## CaZnOTe [P6$_{3}$mc]
PBEsol results
CBM effective mass: 0.23 m0

## B$_{2}$PSb [R3m], uniaxially strained by +1% along [11$\bar{2}$0]
r²SCAN results
E$_{strain}$: 1.223 meV per atom
stress along the uniaxial loading direction (positive for tension): 2.615 GPa

## YTiO [P4/nmm]
MACE-MPA-0 (machine-learned potential) results
lowest q = 0 optical phonon frequency ν$_{opt}$ (minus sign if imaginary): 115.5 cm⁻¹

## Na$_{4}$H$_{2}$O$_{2}$BrCl [Pm], uniaxially strained by -2% along [010]
PET-OMat-S (machine-learned potential) results
remark: without LO-TO splitting
highest optical phonon frequency at Γ: 3679 cm⁻¹